Computed values

PBEsol run on BaSrTi2O6 (Pmm2) finished: formation energy from the elements = -3.27 eV atom⁻¹
HSE06 run on InScO₃ (Pmn2₁, #31) finished: formation energy from the elements = -2.46 eV atom⁻¹